Calculated properties

r²SCAN predicts that a substitutional Lu impurity at the Sc site (LuSc) in Sc2ZnAl3 (R-3m, rhombohedral) (substituted fraction x = 1/8) has an electronic DOS in a window of about ±0.4 eV centered on the Fermi energy of 0.620 states/eV per atom.
SOGGA predicts that a substitutional Zr impurity at the Hf site (ZrHf) in Hf2MoPt (Fm-3m, cubic) (25% Zr substitution) has an electronic DOS in a window of about ±0.4 eV centered on the Fermi energy of 0.450 states/eV per atom.